Fe3Cr2O6 (space group P-1) by r2SCAN+U → density 5.34 g/cm³, energy above competing phases 99 meV/atom
ZrTcO4 (space group P2/c) by r2SCAN meta-GGA → energy of formation -2.63 eV/atom
La2PdSiO6 (space group Pnma) by r2SCAN meta-GGA → net moment 0.00 μB/atom
Pb2TiO4 (space group P4/nmm) by r2SCAN+rVV10 → energy of formation -1.98 eV/atom
TiCrSn4 (space group F222) by r2SCAN meta-GGA → largest atomic moment 3.20 μB, magnetisation 0.00 T, size of the spin polarisation at Fermi level 0.00 %, lead of parallel spins over the best other order -61 meV per magnetic atom
SnGe2Sb (space group Imma) by r2SCAN+rVV10 → density 5.57 g/cm³, energy above competing phases 64 meV/atom, cohesive energy 3.54 eV/atom, states at Fermi level 0.03 per eV per atom
(001)-oriented TiTe3 surface (space group P21/m) by r2SCAN+rVV10 → surface energy 0.21 J/m2
ScNi4Be8 (space group I4/mmm) by r2SCAN meta-GGA → shear modulus 95 GPa, Young's modulus 233 GPa
Au2ScRuO6 (space group P2/m) by r2SCAN meta-GGA → energy of formation -1.32 eV/atom
K2V2S5 (space group C2/c), (10-1) surface by r2SCAN+rVV10 → surface energy 0.24 J/m2
AuAl (space group Pnma) by r2SCAN meta-GGA → top edge of the filled d states -4.42 eV
Bi2NiO5 (space group P-1) by r2SCAN+U+rVV10 → volume 12.1 Å³/atom